DFT results

Crystal	Symmetry	Case	Theory	Remark	Total magnetic moment per atom [μB per atom]
Li3O4Pu	#139	-	r²SCAN+SOC	-	0.4
B4PuRu	#65	under uniaxial strain of +2% in the [010] direction	DFT (PBEsol)	not the ground state	0.8